Calculated properties

Crystal & Space group & Case & Functional & Remark & Formation energy [eV/atom] & lab value \\
\hline
NbSiC$_{2}$ & #156 & - & PET-OMAD-S (machine-learned potential) & - & 0.02 & - \\
RhCu & #156 & - & MACE-MPA-0 (machine-learned potential) & - & 0.05 & - \\
Sn$_{3}$C$_{2}$Ge & #44 & - & r2SCAN+rVV10 & doubtful: it includes the strain energy of another functional's geometry & 0.62 & - \\
ScTa & P-3m1 & - & DFT-r2SCAN & - & 0.23 & - \\
EuPdCd & #62 & - & PBE+U & - & -0.59 & - \\
CdZnSeTe & #119 & - & SevenNet-0 (machine-learned potential) & - & -0.56 & - \\
AlInGa2Sb4 & P222 & - & PET-OMat-S (machine-learned potential) & - & 0.04 & - \\
YTaS$_{4}$ & #115 & - & MACE-MPA-0 (machine-learned potential) & - & -1.10 & - \\
Zn2PI & Cm & - & DFT-PBE & - & -0.20 & - \\
Fe$_{3}$Co$_{10}$Pd & #156 & - & PET-OMat-S (machine-learned potential) & - & 0.06 & - \\
HfTi4N5 & I4/m & - & DFT-PBE & - & -1.73 & - \\
In$_{7}$P$_{5}$As$_{2}$ & #44 & 43% unlike-species pairs, Imm2 ordering & SCAN & doubtful: it includes the strain energy of another functional's geometry & -0.33 & - \\
Mn$_{2}$Pd & #164 & - & DFT-PBE & doubtful & 0.17 & - \\
Cs2Na4Ni2O5 & P42/mnm & - & PBE+U & - & -1.30 & - \\
YPd3B & Pm-3m & - & DFT-PBEsol & - & -0.63 & - \\
cementite-type tricobalt carbide & - & - & DFT-PBEsol & - & 0.04 & formation enthalpy 3.95 kcal/mol, or 0.0428 eV/atom (298 K) \\
Zn$_{2}$SeTe & #3 & - & DFT-PBEsol & - & -0.38 & - \\
NbCoCu & #74 & - & DFT-PBEsol & - & -0.02 & - \\
Ru$_{2}$Cu & #140 & - & DFT (LDA) & doubtful: it includes the strain energy of another functional's geometry & 0.48 & - \\
SrPd$_{2}$As$_{2}$ & #129 & - & DFT-PBE & doubtful: it includes the strain energy of another functional's geometry & -0.74 & - \\
ScInAl2O6 & R3 & - & MACE-MPA-0 (machine-learned potential) & - & -2.88 & - \\
Pt2Bi3 & P63/mmc & - & DFT-PBE & doubtful: it includes the strain energy of another functional's geometry & -0.21 & - \\
La3FeAl2O9 & P4/mmm & - & LAK & doubtful: it includes the strain energy of another functional's geometry & -3.34 & - \\
HfZr$_{2}$NbSe$_{8}$ & #25 & - & SCAN & doubtful: it includes the strain energy of another functional's geometry & -1.00 & - \\